Simulation summary

Calculations on a N-for-O substitution next to a Zn-on-Ga antisite (N_O–Zn_Ga) in InGaZnO4 [P2/m] (long-range-ordered alloy) with HSE yield a transition level above valence band (-1/-2) of 2.62 eV and a transition level below conduction band (-1/-2) of 0.37 eV.

With HSE, we obtain for a Sb-for-Se substitution (Sb_Se) in Na2Se3 [Pnma] (4c position, (x, y, z) = (0.38, 0.25, 0.2)) a transition level above valence band (+1/0) of 0.23 eV, a transition level below conduction band (+1/0) of 1.17 eV, a transition level above valence band (0/-1) of 1.22 eV and a transition level below conduction band (0/-1) of 0.17 eV.